{"compound": "orthorhombic BN", "space_group": "Fmm2, orthorhombic", "system": "ε_[010] = -1%, uniaxial", "method": "GFN1-xTB (tight binding)", "energy relative to the unstrained cell [meV/atom]": 0.034, "uniaxial stress, positive in tension [GPa]": -0.115}
{"compound": "monoclinic Nb6C5", "system": "ε_[100] = -2.4%, uniaxial", "method": "PET-OMat-S (machine-learned potential)", "energy relative to the unstrained cell [meV/atom]": 7.612, "uniaxial stress, positive in tension [GPa]": -8.190}
{"compound": "tetragonal VO2", "space_group": "I4/mmm, tetragonal", "system": "ε_[001] = +2%, uniaxial", "method": "SevenNet-0 (machine-learned potential)", "energy relative to the unstrained cell [meV/atom]": 1.087, "uniaxial stress, positive in tension [GPa]": 0.701}
{"compound": "β-NaS", "system": "(0001)-plane biaxial strain: +3%, cell clamped out of plane", "method": "r²SCAN", "energy relative to the unstrained cell [meV/atom]": 9.138, "mean in-plane stress, positive in tension [GPa]": 2.208}
{"compound": "tetragonal ordered Ge0.125Si0.875", "space_group": "P-4m2, tetragonal", "system": "(001)-plane biaxial strain: -3%, cell clamped out of plane", "method": "GFN1-xTB (tight binding)", "energy relative to the unstrained cell [meV/atom]": 26.12, "mean in-plane stress, positive in tension [GPa]": -6.785}
{"compound": "Mg3Zn5O8", "space_group": "Pm", "system": "+2.25% shear strain between [001] and [010]", "method": "PBE", "energy relative to the unstrained cell [meV/atom]": 0.828, "shear stress [GPa]": 0.955}
{"compound": "orthorhombic WCoP", "space_group": "Pnma, orthorhombic", "system": "-2.4% biaxial strain parallel to (001)", "method": "PET-OMat-S (machine-learned potential)", "energy relative to the unstrained cell [meV/atom]": 18.66, "mean in-plane stress, positive in tension [GPa]": -10.57}
{"compound": "α-V2O5", "system": "+1.5% biaxial strain parallel to (100)", "method": "SevenNet-0 (machine-learned potential)", "remark": "doubtful: it relaxed to a cell whose proportions differ from the given one's by over 8%", "energy relative to the unstrained cell [meV/atom]": 1.237, "mean in-plane stress, positive in tension [GPa]": 0.900}
{"compound": "trigonal Te", "system": "-1% biaxial strain parallel to (0001)", "method": "PBEsol+D3(BJ)", "energy relative to the unstrained cell [meV/atom]": 1.118, "mean in-plane stress, positive in tension [GPa]": -0.564}
{"compound": "rhombohedral ordered ZnSn0.5Ge0.5O3", "space_group": "R3, rhombohedral", "system": "+3% biaxial strain parallel to (0001)", "method": "r²SCAN", "energy relative to the unstrained cell [meV/atom]": 23.51, "mean in-plane stress, positive in tension [GPa]": 11.81}
{"compound": "ScAlO3", "space_group": "C2/m", "system": "+0.75% biaxial strain in the (001) plane", "method": "rigid-ion Morse (force field)", "energy relative to the unstrained cell [meV/atom]": 1.314, "mean in-plane stress, positive in tension [GPa]": 2.636}
{"compound": "LaNi2Si3", "space_group": "P6/mmm", "system": "+0.8% biaxial strain in the (0001) plane", "method": "PET-OMAD-S (machine-learned potential)", "energy relative to the unstrained cell [meV/atom]": 1.403, "mean in-plane stress, positive in tension [GPa]": 1.885}
{"compound": "ferroelectric NbLiO3", "system": "(0001)-plane biaxial strain: +3%, cell clamped out of plane", "method": "LDA", "energy relative to the unstrained cell [meV/atom]": 13.85, "mean in-plane stress, positive in tension [GPa]": 7.211}
{"compound": "monoclinic Ti2NbHfO8", "space_group": "Cm, monoclinic", "system": "+1.5% biaxial strain parallel to (001)", "method": "r²SCAN", "energy relative to the unstrained cell [meV/atom]": 5.813, "mean in-plane stress, positive in tension [GPa]": 5.012}
{"compound": "monoclinic B6AlSb7", "space_group": "Cm, monoclinic", "system": "ε = +2.4% along [100], all other strain components zero", "method": "PBE", "energy relative to the unstrained cell [meV/atom]": 5.696, "uniaxial stress, positive in tension [GPa]": 3.805}
{"compound": "monoclinic ordered Mg0.75Zn0.25O", "space_group": "C2/m, monoclinic", "system": "-2.4% biaxial strain parallel to (001)", "method": "PET-OMAD-S+D3(BJ) (machine-learned potential)", "energy relative to the unstrained cell [meV/atom]": 12.67, "mean in-plane stress, positive in tension [GPa]": -9.490}
{"compound": "hexagonal NbGaC2", "space_group": "P63mc, hexagonal", "system": "+1.5% biaxial strain parallel to (11-20)", "method": "MACE-MPA-0 (machine-learned potential)", "remark": "doubtful: it relaxed to a cell whose proportions differ from the given one's by over 8%", "energy relative to the unstrained cell [meV/atom]": 3.714, "mean in-plane stress, positive in tension [GPa]": 3.114}
{"compound": "ZrTiO4", "space_group": "Pc", "system": "-1.2% biaxial strain in the (010) plane", "method": "LDA", "energy relative to the unstrained cell [meV/atom]": 3.246, "mean in-plane stress, positive in tension [GPa]": -3.988}
{"compound": "orthorhombic AlBN2", "space_group": "Pmc21, orthorhombic", "system": "ε_[100] = +1%, uniaxial", "method": "r²SCAN", "energy relative to the unstrained cell [meV/atom]": 1.028, "uniaxial stress, positive in tension [GPa]": 4.617}
{"compound": "trigonal ordered AlP0.5As0.5", "space_group": "P3m1, trigonal", "system": "-3% biaxial strain parallel to (11-20)", "method": "GFN1-xTB (tight binding)", "energy relative to the unstrained cell [meV/atom]": 14.73, "mean in-plane stress, positive in tension [GPa]": -3.447}
{"compound": "rhombohedral ZrHfAl4C5", "space_group": "R3m, rhombohedral", "system": "ε = +1.5% along [11-20], all other strain components zero", "method": "MACE-MPA-0 (machine-learned potential)", "energy relative to the unstrained cell [meV/atom]": 2.890, "uniaxial stress, positive in tension [GPa]": 4.948}
{"compound": "α-quartz SiO2", "space_group": "P3121", "system": "+1.5% biaxial strain in the (0001) plane", "method": "non-SCC DFTB (tight binding)", "energy relative to the unstrained cell [meV/atom]": 1.277, "mean in-plane stress, positive in tension [GPa]": 1.074}
{"compound": "orthorhombic ordered NbAs0.5P0.5", "space_group": "Imm2, orthorhombic", "system": "ε_[001] = -0.75%, uniaxial", "method": "PBEsol", "energy relative to the unstrained cell [meV/atom]": 0.589, "uniaxial stress, positive in tension [GPa]": -1.444}
{"compound": "trigonal ordered Ga0.25Al0.75N", "space_group": "P3m1, trigonal", "system": "ε = +1.6% along [0001], all other strain components zero", "method": "PET-MAD-S 1.6+D3(BJ) (machine-learned potential)", "energy relative to the unstrained cell [meV/atom]": 3.116, "uniaxial stress, positive in tension [GPa]": 5.887}